Computed values

r2SCAN meta-GGA run on amorphous InGaZnO4, Zn atom (bonded to 5 O; 2.56 Å from the defect) at interstitial H (charge +1; as a hydroxyl; nearest metals Zn at 2.3 Å, In at 2.5 Å, Zn at 2.6 Å, Ga at 2.6 Å and Zn at 2.8 Å) (remark: not checked against measurements; a learned potential made the glass; without the cell's charged background, about 0.2 eV higher per unit of positive charge; with the core hole its sign may differ) finished: initial-state ΔBE(Zn 1s) vs. the Zn mean in the defect-free film = 0.27 eV, initial-state Zn 1s core-level binding energy shift relative to the same atom in the defect-free structure = 0.11 eV